Cs₂Mg₂Br₃I₃ [Pm, no. 6] / PBEsol / average distance d_avg from Br to the 2 nearest atoms 2.644 Å
Ti₂Cl₃Br₃ [Pm, no. 6] / PBE+D3(BJ) / average distance d_avg from Br to the 2 nearest atoms 2.559 Å